Crystal; Space group; System; Functional; Remark; Result
Al2Hf; Fd-3m, No. 227; -; r2SCAN; -; mean density of states in a window of roughly ±0.4 eV centred on EF 0.334 states/eV per atom
NaTl; Fd-3m; In substituting for Tl, 6.25% In; PBEsol; doubtful: the k-mesh, or the interpolation on it, may be too coarse; mean density of states in a window of roughly ±0.4 eV centred on EF 0.323 states/eV per atom
IrPdPt2Si4; Pm, No. 6; neutral silicon vacancy (V_Si) (site 3 of 4), (001) biaxial strain ε = +2% (indexed on the ordered crystal's axes), 32 atoms per cell; LDA; -; mean density of states in a window of roughly ±0.4 eV centred on EF 0.310 states/eV per atom
CoNiSi6Ti; P3m1, No. 156; neutral hydrogen interstitial (H_i), simulation box of 36 atoms; r2SCAN; -; mean density of states in a window of roughly ±0.4 eV centred on EF 0.263 states/eV per atom
B2 HgLi; -; neutral lithium-on-mercury antisite (Li_Hg), simulation box of 32 atoms; LDA; -; mean density of states in a window of roughly ±0.4 eV centred on EF 0.321 states/eV per atom
Ag11CuSn4; Fmm2, No. 42; gallium substituting for tin (Ga_Sn) (site 1 of 2), on 1 of 8 sublattice sites; PBE; -; mean density of states in a window of roughly ±0.4 eV centred on EF 0.282 states/eV per atom
HfPtSe2Te2; -; neutral Pt vacancy in a sheet, 36-atom cell; r2SCAN+D3(BJ)-ATM; doubtful; mean density of states in a window of roughly ±0.4 eV centred on EF 0.220 states/eV per atom
Mo4W3; R3m, No. 160; -; PBEsol; doubtful; mean density of states in a window of roughly ±0.4 eV centred on EF 0.567 states/eV per atom
Co2Hf; Fd-3m, No. 227; -; PBE+rVV10L; -; "mean density of states in a window of roughly ±0.4 eV centred on EF 1.292 states/eV per atom; spin polarization around the Fermi energy -11.40 %; largest single-site spin moment (m_max) 0.243 Bohr magnetons"
CuPSr; P63/mmc, No. 194; silicon substituting for phosphorus (Si_P), on 1 of 8 sublattice sites; revPBE; -; mean density of states in a window of roughly ±0.4 eV centred on EF 0.161 states/eV per atom
FeMnO6Sr2; Fm-3m, No. 225; -; PBE; -; "mean density of states in a window of roughly ±0.4 eV centred on EF 0.351 states/eV per atom; spin polarization around the Fermi energy 25.97 %; largest single-site spin moment (m_max) 2.929 Bohr magnetons"
FeS; -; lithium substituting for iron (Li_Fe) in a sheet, 12.5% Li substitution; r2SCAN; -; mean density of states in a window of roughly ±0.4 eV centred on EF 0.542 states/eV per atom
A15 IrTi3; Pm-3n, No. 223; platinum substituting for iridium (Pt_Ir), on 1 of 8 sublattice sites; r2SCAN; -; mean density of states in a window of roughly ±0.4 eV centred on EF 1.199 states/eV per atom
In4Sn3Pb; I-42m; Bi substituting for Pb, 1 in 4; LDA; -; mean density of states in a window of roughly ±0.4 eV centred on EF 0.522 states/eV per atom
NbS4W; P-6m2, No. 187; antimony substituting for sulfur (Sb_S) (next to 3 W), on 1 of 16 sublattice sites; PBE; -; mean density of states in a window of roughly ±0.4 eV centred on EF 0.487 states/eV per atom
Pt2CdIn3Zn2; I4mm; -; PBEsol; -; "mean density of states in a window of roughly ±0.4 eV centred on EF 0.244 states/eV per atom; E_mix (ref. PtCd2Zn and PtIn2Zn, both P4/mmm) -38.95 meV/atom"
SnGeSi; P3m1; -; PBEsol; -; mean density of states in a window of roughly ±0.4 eV centred on EF 0.110 states/eV per atom
MoPtTe4; P-6m2, No. 187; -; rVV10; -; mean density of states in a window of roughly ±0.4 eV centred on EF 0.490 states/eV per atom
Nb2O3Se; P3m1; Ta substituting for Nb (3-fold site), under -3% of biaxial strain in the (0001) plane (on the ordered crystal's own axes), 25% Ta; PBE; doubtful; mean density of states in a window of roughly ±0.4 eV centred on EF 0.759 states/eV per atom
CN2Nb3; P-6m2, No. 187; -; WC; -; mean density of states in a window of roughly ±0.4 eV centred on EF 0.388 states/eV per atom
Ag2NiSn; P4/nmm, No. 129; -; WC; -; mean density of states in a window of roughly ±0.4 eV centred on EF 0.457 states/eV per atom
Ga4Ti5; P63/mcm, No. 193; hafnium substituting for titanium (Hf_Ti) (14-fold site), 10% Hf substitution; r2SCAN; -; mean density of states in a window of roughly ±0.4 eV centred on EF 0.970 states/eV per atom
NbSe2; -; arsenic substituting for selenium (As_Se) in a sheet, with 12.5% arsenic and -0.75% equibiaxial strain in the sheet plane; GFN1-xTB (tight binding); -; mean density of states in a window of roughly ±0.4 eV centred on EF 0.845 states/eV per atom
TiIrSi; Pnma; -; PBE; doubtful: the average over energy may be far from the value at the Fermi level itself, and can even change the other way; mean density of states in a window of roughly ±0.4 eV centred on EF 0.635 states/eV per atom